Computed values

compound	space group	theory	length of lattice vector a [Å]	lattice constant c [Å]	ρ [g cm⁻³]	mean NN distance [Å]	minimum distance between any two atoms [Å]
CdPb$_{4}$S$_{5}$	#87	HSE06	9.269	5.925	7.187	2.791	2.728